Simulation summary

P4/nmm LiOH(001) on F-43m BeTe(100) was studied in r2SCAN+rVV10 with HSE06 band edges, where its valence-band edge of LiOH above that of BeTe equals -3.79 eV and its conduction-band edge of LiOH above that of BeTe equals 0.0151 eV.